PrPd2Ga (No. 62) by r2SCAN meta-GGA -> Ga 4p orbital occupancy per atom 2.2, E_F-referenced center of mass of the occupied Ga 4p partial DOS -2.72 eV
Zn2NF (No. 122) by r2SCAN meta-GGA -> Zn 3d orbital occupancy per atom 10, mean energy of the filled zinc 3d states measured from the valence band edge -5.24 eV, N 2p orbital occupancy per atom 4.9, mean energy of the filled nitrogen 2p states measured from the valence band edge -2.15 eV, F 2p orbital occupancy per atom 5.8, mean energy of the filled fluorine 2p states measured from the valence band edge -5.06 eV